Simulation summary

formula, symmetry, system, method, remark, result
alpha-Al₂O₃, -, "H at an interstitial site, charge +1, C1 symmetry, local vibrational mode: the 2nd highest of 3, a bend or wag of H across its bond to O", RPBE at r²SCAN's lattice, -, harmonic frequency ω 1279 cm⁻¹
clean 2×1-reconstructed Si(001) surface, -, "band of the bend of SiH bonded to three Si (2 modes per cell) at the reacting site after the step SiH4(g) → SiH3* + H* (at the two atoms of one dimer (bare Si and bare Si)), slab model with a cell area of 2.4 nm²", DFT-PBEsol, the product may have lower forms, intensity-weighted average harmonic wavenumber 581 cm⁻¹
a-SiO₂ (4.1 OH/nm²), -, "band of the rock of CH2 bonded to C and Si (mixed with the rock of CH3 bonded to C; one mode per cell) at the reacting site after the step O-H* + Si(nPr)Cl3 → O-Si(nPr)Cl2* + HCl, slab model with a cell area of 1.5 nm²", r²SCAN+rVV10, "such values missed their lab check in r2SCAN+rVV10; one small patch, and a learned potential made the glass; the product may have lower forms", harmonic frequency ω 813 cm⁻¹
β-Si3N4(0001) with 6.0 NH2 and 6.0 NH per nm², -, "band of the antisymmetric deformation of SiH3 bonded to N (2 modes per cell) at the reacting site after the step N-H* + SiH3(NiPr2) → N-SiH3* + HNiPr2, 1.5 nm² cell", r²SCAN+rVV10, such values missed their lab check in r2SCAN+rVV10; the product may have lower forms, intensity-weighted average harmonic wavenumber 954 cm⁻¹; harmonic vibrational frequency upon H-to-D isotopic substitution 687 cm⁻¹
m-HfO₂, -, "O-site C adjacent to Hf-site Y, charge +3, at a 3-fold site of O, C1 symmetry, local vibrational mode: the 2nd highest of 2", RPBE at r²SCAN's lattice, "its lab check passed, but had no case like this", harmonic frequency ω 1251 cm⁻¹
diamond-cubic Ge, Fd-3m, "P on Ge's site next to interstitial H, at the measured lattice, charge 0, C3v symmetry, local vibrational mode: the highest of 4, mainly a stretch of Ge-H", DFT-r2SCAN, the structure may be metastable in r2SCAN, "harmonic frequency ω 1764 cm⁻¹; harmonic vibrational frequency (64-site supercell, single k-point) 1760 cm⁻¹; harmonic frequency with the defect's H replaced by D 1254 cm⁻¹"
sinoite (Si₂N₂O), -, "vacant O site adjacent to H at an interstitial site, charge +1, Cs symmetry, local vibrational mode: the highest of 2", PBEsol at r²SCAN's lattice, "the H fills the vacancy; rough, as the stretch pulls hard on its neighbours", harmonic frequency ω 1590 cm⁻¹
clean Mo(110), -, "gain peak (mostly the scissor of NH2 bonded to two Mo) in the infrared difference spectrum (after less before, reacting groups only, field normal to the surface, 20 cm-1 line width) of the step NH3 → NH2* + H* (NH3 dissociates at a bond to H), slab model with a cell area of 1.1 nm²", r²SCAN+rVV10, such values missed their lab check in r2SCAN+rVV10; the product may have lower forms, harmonic frequency ω 1544 cm⁻¹
zinc blende GaAs, -, "Ga-site B adjacent to a vacant Ga site, charge -3, Cs symmetry, local vibrational mode: the highest of 3", RPBE at r²SCAN's lattice, -, "harmonic vibrational frequency (64-site supercell, single k-point) 550 cm⁻¹"
"NH₂/H-terminated AlN(101̄0) (one NH₂ on each surface Al, one H on each surface N)", -, "band of the scissor of NH2 bonded to Al (4 modes per cell) at the reacting site before the step N-H* + Hf(NMe2)4 → N-Hf(NMe2)3* + HNMe2, slab model with a cell area of 0.9 nm²", DFT-PBEsol, -, intensity-weighted average harmonic wavenumber 1493 cm⁻¹
bare Ru(0001), -, "band of the C-H stretch of CH2 bonded to C and three Ru (the lower in wavenumber of 2 such; one mode per cell) at the reacting site before the step Et* + H* → C2H6 (earlier: C2H6 dissociates at a bond to H), 1.0 nm² cell", DFT-PBEsol, such values missed their lab check in r2SCAN+rVV10, harmonic frequency ω 2094 cm⁻¹
"hydroxylated WZ ZnO(101̄0) (per nm²: 3.0 terminal OH, 3.0 μ-OH, 3.0 H₂O)", -, "band of the Zn-O stretch of OH2 bonded to Zn (mixed with the skeletal bend at Zn bonded to four O; 4 modes per cell), slab model with a cell area of 1.3 nm²", rev-vdW-DF2, such values missed their lab check in r2SCAN+rVV10, intensity-weighted average harmonic wavenumber 374 cm⁻¹
InGaZnO4, P2/m, "F on O's site next to N on O's site, Ga and Zn ordered in rows, charge 0, C1 symmetry, local vibrational mode: the only one", HSE06 at r²SCAN's lattice, "its lab check passed, but had no case like this", harmonic frequency ω 757 cm⁻¹
gaseous AlFI⁻, -, "singlet, anion of: fluoroiodoaluminium", ωB97X-D3(BJ), -, "ω_1 (harmonic, 3 modes in ascending order) 133 cm⁻¹; ω_2 (harmonic, 3 modes in ascending order) 240 cm⁻¹; ω_3 (harmonic, 3 modes in ascending order) 682 cm⁻¹"
"zinc-blende ZnS(110), with one H2S for each top Zn, a third of them split into SH and H", -, "band of the rock of SH2 bonded to Zn (mixed with the wag of SH2 bonded to Zn; the higher in wavenumber of 2 such; one mode per cell), 1.2 nm² cell", r²SCAN+rVV10, -, harmonic frequency ω 674 cm⁻¹; harmonic vibrational frequency upon H-to-D isotopic substitution 481 cm⁻¹
hydrogen-terminated Si-face 4H-SiC(0001) surface (one H on each surface Si), -, "band of the antisymmetric Si-C stretch of CH3 bonded to Si (mixed with the rock of CH3 bonded to Si; 2 modes per cell) at the reacting site after the step Si-H* + SiMe3(NMe2) → Si-SiMe3* + HNMe2, slab model with a cell area of 1.0 nm²", DFT-PBEsol, the product may have lower forms, intensity-weighted average harmonic wavenumber 664 cm⁻¹